First-principles data

According to r²SCAN+rVV10, C16H18ClNO3 in P2_1, monoclinic has a convex hull distance ΔE_hull of 182 meV atom⁻¹, a cohesive energy per atom of 4.86 eV per atom and a density ρ of 1.40 g/cm^3.